At the r²SCAN+rVV10 level, the reaction O-H* + SiMe3Cl → O-SiMe3* + HCl (SiMe3Cl = chlorotrimethylsilane) on amorphous SiO2 with 4.1 OH/nm² (1.45 nm² periodic slab model) (remark: one patch of a glass that a learned potential made; the slab has a lower form) shows an interatomic distance across the newly formed Si–O bond in the relaxed product of 1.69 Å and an interatomic distance across the newly formed H–O bond in the relaxed product of 0.98 Å.